| Crystal | Space group | System | Functional | Remark | Surface formation energy [J m-2] |
|---|---|---|---|---|---|
| Li$_{13}$InNb$_{14}$O$_{28}$(01$\bar{1}$1) | P3 | - | DFT-r2SCAN | may be polar | 1.43 |
| KTh$_{2}$Ga$_{2}$Ge$_{2}$N$_{2}$(0001) | R$\bar{3}$m | - | r2SCAN+rVV10 | - | 0.22 |
| CoNiB | P4/mbm | (310) surface | DFT-r2SCAN | - | 2.81 |
| NbRe$_{2}$N$_{2}$(20$\bar{2}$3) | P6$_{3}$/mmc | - | DFT-r2SCAN | - | 2.69 |